Q: What does PBEsol give for Fe5Co6In in No. 71 (+1.6% equibiaxial strain in (001), other strain components zero)?
A: The density of states within about 0.4 eV of the Fermi level is 0.816 states/eV per atom, the spin polarisation near the Fermi level is -57.50 %, the largest spin moment on one atom is 2.849 μB, the energy relative to the unstrained cell is 8.030 meV/atom and the mean in-plane stress, positive in tension is 6.808 GPa.

Q: What does PBEsol give for Mn5S6 in No. 163 (remark: not the ground state)?
A: The density of states within about 0.4 eV of the Fermi level is 0.729 states/eV per atom, the spin polarisation near the Fermi level is -26.87 % and the largest spin moment on one atom is 2.355 μB.

Task: estimate the SOGGA result for Ta3Nb3W4Mo4 in Cmmm.
Answer: density of states within about 0.4 eV of the Fermi level 0.638 states/eV per atom

Q: What does r2SCAN give for Cr4MoN3 in No. 194 (remark: not the ground state; doubtful)?
A: The density of states within about 0.4 eV of the Fermi level is 0.589 states/eV per atom, the spin polarisation near the Fermi level is 25.76 % and the largest spin moment on one atom is 2.812 μB.

Task: estimate the r2SCAN+SOC result for Magnéli phase tungsten violet oxide (-0.75% (001) biaxial strain).
Answer: density of states within about 0.4 eV of the Fermi level 0.184 states/eV per atom, energy relative to the unstrained cell 2.415 meV/atom and mean in-plane stress, positive in tension -3.919 GPa

Task: estimate the r2SCAN result for Ag9Cu3Sn4 in No. 6 (-4.5% (010) biaxial strain).
Answer: density of states within about 0.4 eV of the Fermi level 0.257 states/eV per atom and mean in-plane stress, positive in tension -6.892 GPa

Q: What does r2SCAN+rVV10 give for NbInF3 in Pm-3m (remark: doubtful: a missing or small moment may come from starting with too little spin, or none)?
A: The density of states within about 0.4 eV of the Fermi level is 1.124 states/eV per atom.

Task: estimate the PBEsol result for ZrTiTa2Si4Ge4 in No. 25.
Answer: density of states within about 0.4 eV of the Fermi level 0.511 states/eV per atom